First-principles data

crystal; method; remark; ε(0)
glassy Sn₀.₆₆Ga₀.₁₉Zr₀.₁₅Ox; DFT (r2SCAN); a learned potential made the glass; 16.7